tetragonal Ti2Pt2InSb (I-42d), T/K = 300 / r²SCAN / median mean free path (MFP) of heat-conducting phonons 150 nm / median v_g of heat-carrying phonons 2.4 km s⁻¹ / median heat-carrier lifetime 43 ps